Calculated properties

## a-Si3N4 with 4.3 NH2/nm² and 4.3 NH/nm², etch step (*N)2SiF2 + HF(g) + HF(g) → (*N)SiF3 + *NH + HF(g) (HF breaking the Si-N back bond, with a second HF as the proton's relay; once the site has reacted with 1 HF; the site also has a dative bond to *NH), at the Si that starts bonded to F at 1.64, F at 1.68, N at 1.86, N at 1.96 and N at 1.96 Å, whose 1.86 Å bond breaks, 1.16 nm² cell
r2SCAN+rVV10 results
remark: one patch of a glass that a learned potential made; one site of one small amorphous model; other bonds change too; the saddle covers only a later part of the step; the surface is metastable, as it has a lower form; so low a frequency is only rough
lower bound for the imaginary wavenumber at the transition state: 68 cm-1

## α-cristobalite SiO2(101) with 4.9 single silanols per nm², etch step (*O)3SiCl + HCl(g) + H2O(g) → (*O)2SiCl2 + *OH + H2O(g) (HCl breaking the Si-O back bond, with H2O as the proton's relay), 1.63 nm² cell
r2SCAN+rVV10 results
remark: so low a frequency is only rough
lower bound for the imaginary wavenumber at the transition state: 193 cm-1

## hydroxylated m-HfO2(-111) with 2.3 terminal and 2.3 bridging OH per nm², reaction O-H* + Si3H8 → O-SiH2(SiH3)* + SiH4 (first ligand exchange), lateral cell size 1.31 nm²
r2SCAN+rVV10 results
remark: so low a frequency is only rough
imaginary wavenumber of the transition state (lower limit): 114 cm-1

## H-covered Si0.5Ge0.5(100) surface (2×1, 1 H on each dimer atom), etch step (*Ge)(*Si)SiF2 + HF(g) + H2O(g) → (*Ge)SiF3 + *SiH + H2O(g) (HF breaking the Si-Si back bond, with H2O as the proton's relay; once the site has reacted with 1 HF), reactive Si, pre-reaction bond lengths F 1.60, F 1.61, Si 2.35, Ge 2.39 Å, 2.35 Å bond broken, 1.22 nm² supercell
r2SCAN+rVV10 results
remark: one random arrangement of the alloy; so low a frequency is only rough
lower bound for the imaginary wavenumber at the transition state: 136 cm-1

## hydroxylated α-Al2O3(0001), with 15.3 bridging OH per nm², reaction OH* + H2O2 → OOH* + H2O (surface group's replacement), 1.37 nm² cell
r2SCAN+rVV10 results
remark: so low a frequency is only rough
imaginary wavenumber of the transition state (lower limit): 161 cm-1

## Ge(100)-(2×1) surface with one OH and one H per dimer (all OH on the same side of the dimer row), etch step (*Ge)2(*GeH)Ge(OH) + H2O(g) + H2O(g) → (*Ge)(*GeH)Ge(OH)2 + *GeH + H2O(g) (H2O breaking the Ge-Ge back bond, with a second H2O as the proton's relay), at the Ge initially bonded to O at 1.80 Å and to Ge at 2.44, 2.45 and 2.52 Å, breaking its 2.45 Å bond, 1.28 nm² cell
r2SCAN+rVV10 results
lower bound for the imaginary wavenumber at the transition state: 894 cm-1